Calculated properties

r²SCAN on HSE06 geometries predicts that a defect pair of a Zn atom occupying an Al lattice site and an Y atom occupying an Al lattice site (Zn$_{\mathrm{Al}}$–Y$_{\mathrm{Al}}$) in alpha-Al$_2$O$_3$ [R$\bar{3}$c] (charge +1, spin 1, about C1 symmetry, nucleus: Al with 6 O at 1.83 to 2.01 Å, 1.89 Å from the atom with the most spin) (remark: the isotropic part lacks core polarization) has an isotropic ²⁷Al hyperfine coupling a of -11.1 MHz and an axial ²⁷Al hyperfine coupling b (A∥ = a + 2b) of 0.46 MHz.